Computed values

gas-phase reaction Al(C2H5)2(hfac) → AlH(C2H5)(hfac) + C2H4, hfac: hexafluoroacetylacetonate by PBE0-D3(BJ) -> transition-state imaginary frequency, given as a positive number 630 cm-1, TS C···H distance (bond cleavage) 1.617 Å, TS Al···C distance (bond cleavage) 2.206 Å, Al-H bond length in the transition state (forming bond) 1.682 Å
gas-phase reaction Zn(NHtBu)2 → Zn(NH2)(NHtBu) + Me2C=CH2 by PBE0-D3(BJ) -> absolute value of the TS imaginary frequency 1062 cm-1, C···H separation in the TS structure for the bond undergoing scission 1.710 Å, N···C separation in the TS structure for the bond undergoing scission 1.587 Å, forming N-H bond length in the transition state 1.134 Å
gas-phase reaction SiMe3(NMe2) + H2O → SiMe3(OH) + HNMe2 by PBE0-D3(BJ) -> absolute value of the TS imaginary frequency 607 cm-1, O···H separation in the TS structure for the bond undergoing scission 1.344 Å, Si···N separation in the TS structure for the bond undergoing scission 1.898 Å, forming N-H bond length in the transition state 1.154 Å, forming Si-O bond length in the transition state 2.190 Å
gas-phase reaction ZnMe(O2CH) → ZnHMe + CO2 by PBE0-D3(BJ) -> absolute value of the TS imaginary frequency 451 cm-1, C···H separation in the TS structure for the bond undergoing scission 1.515 Å, Zn···O separation in the TS structure for the bond undergoing scission 2.163 Å, forming Zn-H bond length in the transition state 1.653 Å